Zr4CuZn in P4/mcc / DFT (r2SCAN) / interband contribution to ε_2 at 3 eV: 14 / interband contribution to ε_2 at 5 eV: 7.5
CaLaGa2 in P4/mmm / DFT (r2SCAN) / interband contribution to ε_2 at 0.5 eV: 25 / interband contribution to ε_2 at 0.75 eV: 27 / interband contribution to ε_2 at 1 eV: 26 / interband contribution to ε_2 at 1.25 eV: 31 / interband contribution to ε_2 at 1.5 eV: 29 / interband contribution to ε_2 at 2 eV: 27
Mg3Hf2 in R-3m / DFT (r2SCAN) / interband contribution to ε_2 at 3 eV: 9.7 / interband contribution to ε_2 at 5 eV: 2.9
MgCuAu2 in P4/mmm / DFT (r2SCAN) / interband contribution to ε_2 at 3 eV: 7.3 / interband contribution to ε_2 at 5 eV: 4.3